Relaxed structures from a DFT study of the reaction CH3Cl(g) → CH3* + Cl* (dissociative adsorption) at two neighbouring atoms of a step's edge (bare C and bare C) on otherwise H-covered 4H-SiC(0001) with bilayer steps

They can include metastable forms and reference structures, such as a clean host or a free molecule. Learned potentials proposed many of the starting structures, and made any amorphous part.

A slab (C81ClH65Si80, net moment 2 μB), relaxed in r2SCAN+rVV10 with the first 96 atoms held:
227
Lattice="12.2996 0 0 0 21.3035 0 0 0 22.5" pbc="T T F"
H 0 1.775 6
H 3.075 1.775 6
H 6.15 1.775 6
H 9.225 1.775 6
H 1.537 4.438 6
H 4.612 4.438 6
H 7.687 4.438 6
H 10.762 4.438 6
H 0 7.101 6
H 3.075 7.101 6
H 6.15 7.101 6
H 9.225 7.101 6
H 1.537 9.764 6
H 4.612 9.764 6
H 7.687 9.764 6
H 10.762 9.764 6
H 0 12.427 6
H 3.075 12.427 6
H 6.15 12.427 6
H 9.225 12.427 6
H 1.537 15.09 6
H 4.612 15.09 6
H 7.687 15.09 6
H 10.762 15.09 6
H 0 17.753 6
H 3.075 17.753 6
H 6.15 17.753 6
H 9.225 17.753 6
H 1.537 20.416 6
H 4.612 20.416 6
H 7.687 20.416 6
H 10.762 20.416 6
C 0 1.775 7.08
C 3.075 1.775 7.08
C 6.15 1.775 7.08
C 9.225 1.775 7.08
C 1.537 4.438 7.08
C 4.612 4.438 7.08
C 7.687 4.438 7.08
C 10.762 4.438 7.08
C 0 7.101 7.08
C 3.075 7.101 7.08
C 6.15 7.101 7.08
C 9.225 7.101 7.08
C 1.537 9.764 7.08
C 4.612 9.764 7.08
C 7.687 9.764 7.08
C 10.762 9.764 7.08
C 0 12.427 7.08
C 3.075 12.427 7.08
C 6.15 12.427 7.08
C 9.225 12.427 7.08
C 1.537 15.09 7.08
C 4.612 15.09 7.08
C 7.687 15.09 7.08
C 10.762 15.09 7.08
C 0 17.753 7.08
C 3.075 17.753 7.08
C 6.15 17.753 7.08
C 9.225 17.753 7.08
C 1.537 20.416 7.08
C 4.612 20.416 7.08
C 7.687 20.416 7.08
C 10.762 20.416 7.08
Si 0 0 7.707
Si 3.075 0 7.707
Si 6.15 0 7.707
Si 9.225 0 7.707
Si 1.537 2.663 7.707
Si 4.612 2.663 7.707
Si 7.687 2.663 7.707
Si 10.762 2.663 7.707
Si 0 5.326 7.707
Si 3.075 5.326 7.707
Si 6.15 5.326 7.707
Si 9.225 5.326 7.707
Si 1.537 7.989 7.707
Si 4.612 7.989 7.707
Si 7.687 7.989 7.707
Si 10.762 7.989 7.707
Si 0 10.652 7.707
Si 3.075 10.652 7.707
Si 6.15 10.652 7.707
Si 9.225 10.652 7.707
Si 1.537 13.315 7.707
Si 4.612 13.315 7.707
Si 7.687 13.315 7.707
Si 10.762 13.315 7.707
Si 0 15.978 7.707
Si 3.075 15.978 7.707
Si 6.15 15.978 7.707
Si 9.225 15.978 7.707
Si 1.537 18.641 7.707
Si 4.612 18.641 7.707
Si 7.687 18.641 7.707
Si 10.762 18.641 7.707
C 0 0.006 9.546
C 3.075 0.007 9.546
C 6.15 0.007 9.546
C 9.225 0.007 9.546
C 1.537 2.65 9.578
C 10.762 2.65 9.578
C 4.612 2.651 9.579
C 7.687 2.651 9.579
C 0 5.298 9.601
C 3.075 5.298 9.603
C 6.15 5.299 9.604
C 9.225 5.298 9.603
C 1.538 7.969 9.603
C 4.612 7.963 9.6
C 7.687 7.963 9.6
C 10.762 7.969 9.604
C 0 10.645 9.608
C 3.073 10.645 9.605
C 6.15 10.647 9.604
C 9.227 10.646 9.606
C 1.538 13.32 9.596
C 4.614 13.32 9.596
C 7.687 13.32 9.598
C 10.762 13.32 9.597
C 0 15.994 9.6
C 3.075 15.994 9.6
C 6.15 15.994 9.6
C 9.224 15.994 9.601
C 1.538 18.677 9.649
C 4.612 18.677 9.65
C 7.687 18.677 9.65
C 10.762 18.676 9.649
Si 0 1.756 10.172
Si 3.075 1.757 10.172
Si 6.15 1.758 10.172
Si 9.225 1.757 10.172
Si 1.537 4.401 10.231
Si 4.612 4.402 10.232
Si 7.688 4.402 10.232
Si 10.763 4.401 10.231
Si 0 7.067 10.235
Si 3.073 7.068 10.238
Si 6.15 7.069 10.241
Si 9.227 7.068 10.238
Si 1.537 9.745 10.244
Si 10.763 9.746 10.245
Si 4.611 9.755 10.229
Si 7.688 9.754 10.23
Si 0.001 12.429 10.21
Si 3.076 12.428 10.209
Si 6.149 12.427 10.212
Si 9.224 12.428 10.211
Si 1.538 15.099 10.217
Si 4.612 15.1 10.213
Si 7.686 15.1 10.216
Si 10.762 15.1 10.215
Si 0 17.771 10.245
Si 3.075 17.771 10.245
Si 6.15 17.771 10.244
Si 9.225 17.771 10.245
Si 1.538 20.496 10.257
Si 4.613 20.497 10.257
Si 7.687 20.497 10.257
Si 10.762 20.496 10.257
H 3.08 12.45 11.698
H 6.147 12.437 11.705
H 9.219 12.449 11.703
H 0.003 12.461 11.701
H 1.54 15.092 11.707
H 4.612 15.09 11.705
H 7.681 15.091 11.707
H 10.762 15.094 11.705
H 0 17.736 11.736
H 3.075 17.736 11.736
H 6.15 17.735 11.736
H 9.224 17.736 11.736
C 0 1.586 12.048
C 3.075 1.588 12.048
C 6.15 1.589 12.048
C 9.225 1.588 12.048
C 1.536 4.292 12.118
C 4.611 4.295 12.12
C 7.689 4.295 12.12
C 10.764 4.292 12.118
C 0 6.994 12.122
C 3.068 6.989 12.129
C 6.149 6.984 12.134
C 9.233 6.989 12.128
C 4.606 9.506 12.06
C 7.693 9.505 12.061
C 1.532 9.643 12.117
C 10.768 9.644 12.121
Si 1.538 0.518 12.347
Si 4.613 0.52 12.347
Si 7.687 0.52 12.347
Si 10.762 0.518 12.347
H 1.533 10.654 12.549
H 10.775 10.658 12.542
Si 0 3.36 12.72
Si 3.074 3.362 12.72
Si 6.15 3.365 12.721
Si 9.226 3.362 12.72
Si 1.531 6.083 12.739
Si 4.605 6.085 12.744
Si 7.694 6.086 12.744
Si 10.769 6.082 12.739
Si 0.002 8.773 12.752
Si 3.057 8.782 12.761
Si 6.15 8.791 12.769
Si 9.24 8.781 12.761
H 4.337 11.624 13.582
H 1.538 21.202 13.698
H 4.613 21.204 13.699
H 7.687 21.204 13.699
H 10.762 21.202 13.698
H 0 3.348 14.21
H 3.073 3.35 14.211
H 6.15 3.352 14.211
H 9.227 3.35 14.211
H 1.528 6.088 14.23
H 4.603 6.09 14.235
H 7.697 6.091 14.235
H 10.771 6.088 14.23
H 0.003 8.772 14.242
H 3.08 8.796 14.25
H 9.222 8.788 14.25
H 6.146 8.813 14.258
H 4.522 13.187 14.427
C 4.105 12.185 14.486
Cl 2.328 12.328 14.614
H 4.467 11.662 15.366

A slab (C81ClH65Si80, net moment 2 μB), relaxed in r2SCAN+rVV10 with the first 96 atoms held:
227
Lattice="12.2996 0 0 0 21.3035 0 0 0 22.5" pbc="T T F"
H 0 1.775 6
H 3.075 1.775 6
H 6.15 1.775 6
H 9.225 1.775 6
H 1.537 4.438 6
H 4.612 4.438 6
H 7.687 4.438 6
H 10.762 4.438 6
H 0 7.101 6
H 3.075 7.101 6
H 6.15 7.101 6
H 9.225 7.101 6
H 1.537 9.764 6
H 4.612 9.764 6
H 7.687 9.764 6
H 10.762 9.764 6
H 0 12.427 6
H 3.075 12.427 6
H 6.15 12.427 6
H 9.225 12.427 6
H 1.537 15.09 6
H 4.612 15.09 6
H 7.687 15.09 6
H 10.762 15.09 6
H 0 17.753 6
H 3.075 17.753 6
H 6.15 17.753 6
H 9.225 17.753 6
H 1.537 20.416 6
H 4.612 20.416 6
H 7.687 20.416 6
H 10.762 20.416 6
C 0 1.775 7.08
C 3.075 1.775 7.08
C 6.15 1.775 7.08
C 9.225 1.775 7.08
C 1.537 4.438 7.08
C 4.612 4.438 7.08
C 7.687 4.438 7.08
C 10.762 4.438 7.08
C 0 7.101 7.08
C 3.075 7.101 7.08
C 6.15 7.101 7.08
C 9.225 7.101 7.08
C 1.537 9.764 7.08
C 4.612 9.764 7.08
C 7.687 9.764 7.08
C 10.762 9.764 7.08
C 0 12.427 7.08
C 3.075 12.427 7.08
C 6.15 12.427 7.08
C 9.225 12.427 7.08
C 1.537 15.09 7.08
C 4.612 15.09 7.08
C 7.687 15.09 7.08
C 10.762 15.09 7.08
C 0 17.753 7.08
C 3.075 17.753 7.08
C 6.15 17.753 7.08
C 9.225 17.753 7.08
C 1.537 20.416 7.08
C 4.612 20.416 7.08
C 7.687 20.416 7.08
C 10.762 20.416 7.08
Si 0 0 7.707
Si 3.075 0 7.707
Si 6.15 0 7.707
Si 9.225 0 7.707
Si 1.537 2.663 7.707
Si 4.612 2.663 7.707
Si 7.687 2.663 7.707
Si 10.762 2.663 7.707
Si 0 5.326 7.707
Si 3.075 5.326 7.707
Si 6.15 5.326 7.707
Si 9.225 5.326 7.707
Si 1.537 7.989 7.707
Si 4.612 7.989 7.707
Si 7.687 7.989 7.707
Si 10.762 7.989 7.707
Si 0 10.652 7.707
Si 3.075 10.652 7.707
Si 6.15 10.652 7.707
Si 9.225 10.652 7.707
Si 1.537 13.315 7.707
Si 4.612 13.315 7.707
Si 7.687 13.315 7.707
Si 10.762 13.315 7.707
Si 0 15.978 7.707
Si 3.075 15.978 7.707
Si 6.15 15.978 7.707
Si 9.225 15.978 7.707
Si 1.537 18.641 7.707
Si 4.612 18.641 7.707
Si 7.687 18.641 7.707
Si 10.762 18.641 7.707
C 0 0.006 9.546
C 3.075 0.007 9.546
C 6.15 0.007 9.546
C 9.225 0.007 9.546
C 1.537 2.65 9.579
C 10.762 2.65 9.578
C 4.612 2.651 9.579
C 7.687 2.651 9.579
C 0 5.298 9.602
C 3.074 5.298 9.603
C 6.15 5.298 9.604
C 9.225 5.298 9.603
C 1.538 7.969 9.604
C 4.612 7.963 9.6
C 7.687 7.963 9.598
C 10.762 7.97 9.604
C 0 10.645 9.609
C 3.073 10.646 9.607
C 6.15 10.647 9.603
C 9.227 10.646 9.606
C 1.539 13.32 9.597
C 4.613 13.32 9.595
C 7.687 13.32 9.597
C 10.761 13.32 9.595
C 0 15.994 9.6
C 3.075 15.994 9.6
C 6.15 15.994 9.6
C 9.224 15.994 9.6
C 1.538 18.677 9.649
C 4.613 18.677 9.65
C 7.687 18.677 9.65
C 10.762 18.677 9.649
Si 0 1.756 10.172
Si 3.075 1.757 10.172
Si 6.15 1.758 10.172
Si 9.225 1.757 10.172
Si 1.537 4.401 10.231
Si 4.612 4.402 10.232
Si 7.688 4.402 10.232
Si 10.762 4.401 10.231
Si -0.001 7.067 10.235
Si 3.074 7.068 10.238
Si 6.151 7.068 10.241
Si 9.226 7.068 10.239
Si 1.537 9.746 10.244
Si 10.761 9.746 10.246
Si 4.614 9.754 10.23
Si 7.688 9.754 10.231
Si -0.001 12.43 10.207
Si 3.077 12.428 10.209
Si 6.15 12.427 10.213
Si 9.224 12.428 10.214
Si 1.538 15.101 10.214
Si 4.613 15.1 10.214
Si 7.687 15.099 10.217
Si 10.762 15.1 10.215
Si 0 17.771 10.244
Si 3.075 17.771 10.244
Si 6.15 17.771 10.245
Si 9.225 17.771 10.245
Si 1.538 20.496 10.257
Si 4.613 20.497 10.257
Si 7.687 20.497 10.257
Si 10.762 20.496 10.257
H 3.084 12.449 11.703
H 6.144 12.441 11.702
H 0 12.464 11.699
H 9.224 12.451 11.704
H 1.538 15.094 11.705
H 4.613 15.091 11.705
H 7.686 15.093 11.707
H 10.763 15.093 11.705
H 0 17.736 11.736
H 3.075 17.736 11.736
H 6.15 17.736 11.736
H 9.225 17.736 11.736
C 0 1.586 12.048
C 3.075 1.587 12.048
C 6.15 1.589 12.048
C 9.225 1.587 12.048
C 1.536 4.292 12.118
C 4.611 4.294 12.12
C 7.689 4.295 12.119
C 10.764 4.292 12.118
C 0 6.993 12.123
C 3.068 6.989 12.129
C 6.149 6.983 12.133
C 9.233 6.99 12.128
C 4.61 9.506 12.062
C 7.693 9.504 12.059
C 1.532 9.643 12.121
C 10.767 9.644 12.122
Si 1.538 0.518 12.347
Si 4.613 0.52 12.347
Si 7.687 0.52 12.347
Si 10.762 0.518 12.347
H 1.525 10.658 12.541
H 10.77 10.659 12.544
Si 0 3.36 12.72
Si 3.074 3.362 12.72
Si 6.15 3.365 12.721
Si 9.226 3.363 12.72
Si 1.531 6.082 12.739
Si 4.607 6.085 12.743
Si 7.694 6.086 12.743
Si 10.767 6.082 12.739
Si 3.062 8.78 12.759
Si 6.155 8.79 12.77
Si 9.236 8.782 12.764
Si 12.298 8.771 12.752
H 5.184 11.643 13.736
H 1.538 21.201 13.698
H 4.613 21.203 13.698
H 7.687 21.203 13.698
H 10.762 21.201 13.698
H 0 3.347 14.21
H 3.073 3.349 14.211
H 9.226 3.35 14.21
H 6.15 3.352 14.211
H 1.528 6.088 14.23
H 4.603 6.09 14.234
H 7.696 6.09 14.234
H 10.772 6.087 14.23
H 0.002 8.771 14.242
H 3.08 8.794 14.25
H 6.148 8.8 14.258
H 9.222 8.785 14.252
Cl 7.421 12.035 14.396
C 5.654 11.991 14.654
H 5.321 12.997 14.893
H 5.449 11.308 15.473

A slab (C81ClH65Si80), relaxed in r2SCAN+rVV10 with the first 96 atoms held:
227
Lattice="12.2996 0 0 0 21.3035 0 0 0 22.5" pbc="T T F"
H 0 1.775 6
H 3.075 1.775 6
H 6.15 1.775 6
H 9.225 1.775 6
H 1.537 4.438 6
H 4.612 4.438 6
H 7.687 4.438 6
H 10.762 4.438 6
H 0 7.101 6
H 3.075 7.101 6
H 6.15 7.101 6
H 9.225 7.101 6
H 1.537 9.764 6
H 4.612 9.764 6
H 7.687 9.764 6
H 10.762 9.764 6
H 0 12.427 6
H 3.075 12.427 6
H 6.15 12.427 6
H 9.225 12.427 6
H 1.537 15.09 6
H 4.612 15.09 6
H 7.687 15.09 6
H 10.762 15.09 6
H 0 17.753 6
H 3.075 17.753 6
H 6.15 17.753 6
H 9.225 17.753 6
H 1.537 20.416 6
H 4.612 20.416 6
H 7.687 20.416 6
H 10.762 20.416 6
C 0 1.775 7.08
C 3.075 1.775 7.08
C 6.15 1.775 7.08
C 9.225 1.775 7.08
C 1.537 4.438 7.08
C 4.612 4.438 7.08
C 7.687 4.438 7.08
C 10.762 4.438 7.08
C 0 7.101 7.08
C 3.075 7.101 7.08
C 6.15 7.101 7.08
C 9.225 7.101 7.08
C 1.537 9.764 7.08
C 4.612 9.764 7.08
C 7.687 9.764 7.08
C 10.762 9.764 7.08
C 0 12.427 7.08
C 3.075 12.427 7.08
C 6.15 12.427 7.08
C 9.225 12.427 7.08
C 1.537 15.09 7.08
C 4.612 15.09 7.08
C 7.687 15.09 7.08
C 10.762 15.09 7.08
C 0 17.753 7.08
C 3.075 17.753 7.08
C 6.15 17.753 7.08
C 9.225 17.753 7.08
C 1.537 20.416 7.08
C 4.612 20.416 7.08
C 7.687 20.416 7.08
C 10.762 20.416 7.08
Si 0 0 7.707
Si 3.075 0 7.707
Si 6.15 0 7.707
Si 9.225 0 7.707
Si 1.537 2.663 7.707
Si 4.612 2.663 7.707
Si 7.687 2.663 7.707
Si 10.762 2.663 7.707
Si 0 5.326 7.707
Si 3.075 5.326 7.707
Si 6.15 5.326 7.707
Si 9.225 5.326 7.707
Si 1.537 7.989 7.707
Si 4.612 7.989 7.707
Si 7.687 7.989 7.707
Si 10.762 7.989 7.707
Si 0 10.652 7.707
Si 3.075 10.652 7.707
Si 6.15 10.652 7.707
Si 9.225 10.652 7.707
Si 1.537 13.315 7.707
Si 4.612 13.315 7.707
Si 7.687 13.315 7.707
Si 10.762 13.315 7.707
Si 0 15.978 7.707
Si 3.075 15.978 7.707
Si 6.15 15.978 7.707
Si 9.225 15.978 7.707
Si 1.537 18.641 7.707
Si 4.612 18.641 7.707
Si 7.687 18.641 7.707
Si 10.762 18.641 7.707
C 0 0.001 9.545
C 3.075 0.002 9.545
C 6.15 0.001 9.545
C 9.225 0.001 9.545
C 1.538 2.643 9.577
C 4.613 2.643 9.577
C 7.687 2.642 9.577
C 10.763 2.643 9.577
C 0.001 5.291 9.6
C 3.077 5.29 9.598
C 6.151 5.293 9.598
C 9.224 5.29 9.597
C 1.539 7.964 9.604
C 4.614 7.975 9.619
C 7.689 7.983 9.623
C 10.763 7.963 9.602
C 0.002 10.641 9.613
C 3.075 10.653 9.624
C 6.152 10.659 9.637
C 9.227 10.65 9.622
C 1.525 13.329 9.577
C 4.6 13.331 9.582
C 7.694 13.33 9.58
C 10.769 13.327 9.583
C -0.001 15.999 9.599
C 3.072 15.997 9.599
C 6.149 15.995 9.6
C 9.226 15.996 9.6
C 1.537 18.676 9.648
C 4.612 18.674 9.648
C 7.687 18.674 9.648
C 10.762 18.675 9.648
Si 0.001 1.749 10.171
Si 3.076 1.749 10.171
Si 6.15 1.749 10.171
Si 9.225 1.749 10.171
Si 1.538 4.391 10.228
Si 4.614 4.392 10.228
Si 7.688 4.391 10.227
Si 10.763 4.392 10.228
Si 0.001 7.059 10.233
Si 3.074 7.056 10.232
Si 6.155 7.061 10.234
Si 9.226 7.058 10.231
Si 10.763 9.739 10.248
Si -0.001 12.431 10.201
Si 9.234 12.446 10.194
Si 3.056 12.453 10.202
Si 6.146 12.465 10.193
Si 1.533 15.101 10.209
Si 4.609 15.104 10.212
Si 7.689 15.103 10.211
Si 10.764 15.102 10.21
Si 0 17.772 10.244
Si 3.074 17.771 10.244
Si 6.15 17.77 10.244
Si 9.225 17.771 10.244
Si 1.54 9.74 10.253
Si 4.612 9.764 10.26
Si 7.694 9.768 10.304
Si 1.538 20.491 10.254
Si 4.612 20.49 10.255
Si 7.687 20.49 10.255
Si 10.762 20.491 10.254
H 0.001 12.469 11.693
H 9.276 12.541 11.671
H 2.978 12.555 11.674
H 6.14 12.623 11.656
H 1.533 15.084 11.699
H 4.61 15.089 11.702
H 7.69 15.086 11.701
H 10.764 15.087 11.7
H 0 17.738 11.736
H 3.074 17.737 11.736
H 6.15 17.736 11.736
H 9.225 17.737 11.736
C 0.001 1.57 12.046
C 3.076 1.573 12.047
C 6.151 1.572 12.047
C 9.226 1.572 12.047
C 1.537 4.27 12.114
C 4.614 4.271 12.114
C 7.69 4.269 12.113
C 10.766 4.271 12.114
C 3.071 6.948 12.113
C 9.234 6.948 12.111
C 0.003 6.97 12.12
C 6.156 6.951 12.114
C 1.545 9.609 12.129
C 10.763 9.604 12.122
C 4.611 9.56 12.165
C 7.704 9.646 12.217
Si 1.539 0.503 12.344
Si 4.613 0.504 12.345
Si 7.688 0.504 12.344
Si 10.763 0.503 12.344
H 1.563 10.615 12.572
H 10.772 10.612 12.557
Si 0.001 3.341 12.717
Si 3.076 3.344 12.717
Si 6.152 3.343 12.717
Si 9.228 3.343 12.717
Si 1.533 6.053 12.731
Si 4.613 6.055 12.731
Si 7.696 6.051 12.729
Si 10.77 6.056 12.731
Si 0.002 8.744 12.754
Si 3.051 8.698 12.767
Si 6.178 8.7 12.774
Si 9.238 8.702 12.754
H 7.227 11.751 12.798
C 7.822 10.911 13.134
Cl 4.538 11.102 13.163
H 8.851 11.265 13.215
H 1.539 21.185 13.695
H 4.613 21.187 13.696
H 7.688 21.188 13.696
H 10.763 21.183 13.694
H 7.492 10.665 14.147
H 0.002 3.334 14.207
H 3.076 3.338 14.208
H 6.152 3.338 14.208
H 9.226 3.337 14.208
H 1.538 6.068 14.223
H 4.613 6.076 14.222
H 7.695 6.073 14.22
H 10.766 6.069 14.223
H -0.001 8.746 14.244
H 9.256 8.693 14.245
H 3.073 8.694 14.253
H 6.142 8.696 14.262

A slab (C81ClH65Si80, net moment 2 μB), relaxed in r2SCAN+rVV10 with the first 96 atoms held:
227
Lattice="12.2996 0 0 0 21.3035 0 0 0 22.5" pbc="T T F"
H 0 1.775 6
H 3.075 1.775 6
H 6.15 1.775 6
H 9.225 1.775 6
H 1.537 4.438 6
H 4.612 4.438 6
H 7.687 4.438 6
H 10.762 4.438 6
H 0 7.101 6
H 3.075 7.101 6
H 6.15 7.101 6
H 9.225 7.101 6
H 1.537 9.764 6
H 4.612 9.764 6
H 7.687 9.764 6
H 10.762 9.764 6
H 0 12.427 6
H 3.075 12.427 6
H 6.15 12.427 6
H 9.225 12.427 6
H 1.537 15.09 6
H 4.612 15.09 6
H 7.687 15.09 6
H 10.762 15.09 6
H 0 17.753 6
H 3.075 17.753 6
H 6.15 17.753 6
H 9.225 17.753 6
H 1.537 20.416 6
H 4.612 20.416 6
H 7.687 20.416 6
H 10.762 20.416 6
C 0 1.775 7.08
C 3.075 1.775 7.08
C 6.15 1.775 7.08
C 9.225 1.775 7.08
C 1.537 4.438 7.08
C 4.612 4.438 7.08
C 7.687 4.438 7.08
C 10.762 4.438 7.08
C 0 7.101 7.08
C 3.075 7.101 7.08
C 6.15 7.101 7.08
C 9.225 7.101 7.08
C 1.537 9.764 7.08
C 4.612 9.764 7.08
C 7.687 9.764 7.08
C 10.762 9.764 7.08
C 0 12.427 7.08
C 3.075 12.427 7.08
C 6.15 12.427 7.08
C 9.225 12.427 7.08
C 1.537 15.09 7.08
C 4.612 15.09 7.08
C 7.687 15.09 7.08
C 10.762 15.09 7.08
C 0 17.753 7.08
C 3.075 17.753 7.08
C 6.15 17.753 7.08
C 9.225 17.753 7.08
C 1.537 20.416 7.08
C 4.612 20.416 7.08
C 7.687 20.416 7.08
C 10.762 20.416 7.08
Si 0 0 7.707
Si 3.075 0 7.707
Si 6.15 0 7.707
Si 9.225 0 7.707
Si 1.537 2.663 7.707
Si 4.612 2.663 7.707
Si 7.687 2.663 7.707
Si 10.762 2.663 7.707
Si 0 5.326 7.707
Si 3.075 5.326 7.707
Si 6.15 5.326 7.707
Si 9.225 5.326 7.707
Si 1.537 7.989 7.707
Si 4.612 7.989 7.707
Si 7.687 7.989 7.707
Si 10.762 7.989 7.707
Si 0 10.652 7.707
Si 3.075 10.652 7.707
Si 6.15 10.652 7.707
Si 9.225 10.652 7.707
Si 1.537 13.315 7.707
Si 4.612 13.315 7.707
Si 7.687 13.315 7.707
Si 10.762 13.315 7.707
Si 0 15.978 7.707
Si 3.075 15.978 7.707
Si 6.15 15.978 7.707
Si 9.225 15.978 7.707
Si 1.537 18.641 7.707
Si 4.612 18.641 7.707
Si 7.687 18.641 7.707
Si 10.762 18.641 7.707
C 0 0.006 9.546
C 3.075 0.006 9.546
C 6.15 0.007 9.546
C 9.225 0.007 9.546
C 1.537 2.65 9.578
C 10.762 2.65 9.579
C 4.612 2.65 9.579
C 7.688 2.651 9.579
C 0 5.298 9.602
C 3.074 5.298 9.603
C 6.15 5.298 9.604
C 9.225 5.298 9.603
C 1.538 7.969 9.604
C 4.612 7.963 9.598
C 7.687 7.963 9.6
C 10.762 7.969 9.604
C 0 10.645 9.609
C 3.073 10.646 9.606
C 6.15 10.647 9.603
C 9.226 10.646 9.607
C 1.538 13.32 9.596
C 4.613 13.32 9.597
C 7.687 13.32 9.596
C 10.761 13.32 9.597
C 0 15.994 9.6
C 3.075 15.994 9.6
C 6.15 15.994 9.6
C 9.224 15.994 9.6
C 1.538 18.676 9.649
C 4.613 18.677 9.65
C 7.687 18.677 9.65
C 10.762 18.677 9.649
Si 0 1.756 10.172
Si 3.075 1.757 10.172
Si 6.15 1.757 10.172
Si 9.225 1.757 10.172
Si 1.537 4.401 10.231
Si 4.612 4.402 10.232
Si 7.688 4.402 10.232
Si 10.763 4.401 10.231
Si 0.001 7.067 10.235
Si 3.074 7.068 10.239
Si 6.149 7.069 10.241
Si 9.226 7.068 10.238
Si 1.538 9.746 10.245
Si 10.763 9.746 10.244
Si 4.612 9.754 10.231
Si 7.686 9.754 10.231
Si 0.001 12.43 10.207
Si 3.076 12.428 10.214
Si 6.15 12.427 10.213
Si 9.222 12.428 10.209
Si 1.538 15.1 10.214
Si 4.612 15.099 10.216
Si 7.687 15.1 10.213
Si 10.762 15.101 10.214
Si 0 17.771 10.244
Si 3.075 17.771 10.245
Si 6.15 17.771 10.245
Si 9.225 17.771 10.244
Si 1.538 20.496 10.257
Si 4.613 20.497 10.257
Si 7.687 20.497 10.257
Si 10.762 20.496 10.257
H 3.077 12.45 11.704
H 6.153 12.442 11.701
H 9.215 12.45 11.703
H 0 12.463 11.699
H 1.537 15.093 11.705
H 4.614 15.093 11.707
H 7.687 15.091 11.705
H 10.762 15.094 11.705
H 0 17.736 11.736
H 3.075 17.736 11.736
H 6.15 17.736 11.736
H 9.225 17.736 11.736
C 0 1.586 12.048
C 3.075 1.587 12.048
C 6.15 1.589 12.048
C 9.225 1.587 12.048
C 1.536 4.292 12.118
C 4.611 4.294 12.119
C 7.689 4.294 12.12
C 10.764 4.292 12.118
C 0 6.994 12.123
C 3.067 6.989 12.128
C 6.151 6.983 12.133
C 9.232 6.989 12.129
C 4.607 9.502 12.058
C 7.69 9.507 12.063
C 1.533 9.644 12.122
C 10.768 9.643 12.121
Si 1.538 0.518 12.347
Si 4.613 0.52 12.347
Si 7.687 0.52 12.347
Si 10.762 0.518 12.347
H 1.53 10.659 12.543
H 10.775 10.659 12.541
Si 0 3.36 12.72
Si 3.074 3.362 12.72
Si 6.15 3.365 12.721
Si 9.226 3.362 12.72
Si 1.533 6.082 12.739
Si 4.606 6.086 12.743
Si 7.693 6.085 12.743
Si 10.769 6.082 12.739
Si 0.002 8.771 12.751
Si 3.064 8.782 12.763
Si 6.146 8.791 12.772
Si 9.238 8.78 12.759
H 7.15 11.646 13.733
H 1.538 21.202 13.698
H 4.613 21.203 13.699
H 7.687 21.203 13.699
H 10.762 21.201 13.698
H 0 3.348 14.21
H 3.073 3.35 14.21
H 9.227 3.35 14.211
H 6.15 3.352 14.211
H 1.528 6.088 14.23
H 4.604 6.09 14.234
H 7.697 6.09 14.234
H 10.772 6.089 14.23
H -0.001 8.771 14.242
H 9.221 8.794 14.25
H 3.08 8.786 14.252
H 6.151 8.8 14.26
Cl 4.908 11.967 14.418
C 6.68 12.111 14.598
H 6.929 13.166 14.643
H 6.969 11.602 15.512
